Computed values

We ran DFT-r2SCAN on a Zr(Ca) center in CaNiRuSi2 in I-4m2, no. 119 (1/5 substitution) and found that its DOS near EF (about ±0.4 eV) is 0.415 states/eV per atom.
When a Br(Cl) center in a sheet of ClLiO2 (1/8 substitution) is calculated with DFT-PBEsol, the substitution energy is 0.17 eV.
When the Au2CuIn (100) surface in I4/mmm, no. 139 (slab thickness = 8.3 Å) is calculated with BEEF-vdW (remark: doubtful: it includes the strain energy of another functional's geometry), the γ_surf is 0.69 J/m².
We ran r2SCAN+rVV10 on GeS3Si in P2_1/c, no. 14 and found that its average volume per atom is 23.2 Å³ per atom.
When a Vac(Ti)⁰ center (site 1 of 2) in PdSi2Ti2 in C2/m, no. 12 (30-atom host supercell) is calculated with AM05, the DOS near EF (about ±0.4 eV) is 0.624 states/eV per atom.
We ran r2SCAN+SOC on Sc3Ru3BP2 in P-62m and found that its DOS near EF (about ±0.4 eV) is 0.225 states/eV per atom.
When GePrSi in Imma, no. 74 is calculated with DFT-r2SCAN (remark: doubtful: it relaxed to a cell whose proportions differ from the given one's by over 8%), the enthalpy of formation is -0.78 eV per atom.
We ran DFT-r2SCAN on an As(Ge) center (site 2 of 3) in Ge6Mn6Y in P6/mmm, no. 191 (doped with 16.7% arsenic) and found that its DOS near EF (about ±0.4 eV) is 0.468 states/eV per atom, its spin polarisation near the Fermi level is -6.50 %, its net μ_spin per cell is 14.13 Bohr magnetons and its maximum local spin moment is 2.634 Bohr magnetons.
We ran DFT-HSE06 on a substitutional vanadium impurity at the Ti site in karrooite (magnesium dititanate) (1/12 substitution) and found that its lattice parameter along the a axis is 3.716 Å, its lattice parameter b is 9.679 Å, its lattice parameter c is 10.00 Å, its ⟨dNN⟩ (dopant site, 6-fold coordination) is 1.953 Å and its relative change in volume per atom is -0.238 %.
When GeNiRh2 in Fm-3m, no. 225 is calculated with DFT-r2SCAN, the DOS near EF (about ±0.2 eV) is 1.075 states/eV per atom, the avg. Fermi velocity vF is 2.058 10⁵ m/s, the spin polarisation near the Fermi level is -82.48 % and the maximum local spin moment is 0.828 Bohr magnetons.
We ran DFT-HSE06 on a freestanding sheet of ordered HfS1.5Te0.5 and found that its valence band maximum below the vacuum level is 5.41 eV.
We ran DFT-PBEsol on the Fe3PdPt2 (001) surface in P2/m, no. 10 (slab thickness = 6.5 Å) and found that its work function is 5.09 eV.
When a Pd(Hf) center in cubic trihafnium tetranitride (1/12 substitution) is calculated with DFT-r2SCAN, the lattice parameter along the a axis is 6.717 Å, the ⟨dNN⟩ (dopant site, 8-fold coordination) is 2.394 Å and the relative change in volume per atom is 0.455 %.
When the (001) surface of HfVO4 in P21/c (4.9 Å film) is calculated with DFT-PBEsol, the γ_surf is 1.08 J/m².
We ran HSEsol on Pd3Sn in I4/mmm and found that its DOS near EF (about ±0.2 eV) is 0.266 states/eV per atom and its avg. Fermi velocity vF is 10.39 10⁵ m/s.
When Fr2S2Te in Cmc2_1, no. 36 is calculated with r2SCAN+rVV10, the mh* (harmonic average over directions) is 4.472 m₀.